formula & space group & case & functional & remark & highest phonon wavenumber at q = 0 (without LO–TO splitting) [1/cm] \\
\hline
tetragonal Al$_{3}$Rh$_{2}$Ti & P4/mmm, #123 & (001) in-plane biaxial strain of +1.5% & PET-OMat-S (machine-learned potential) & without LO-TO splitting & 362 \\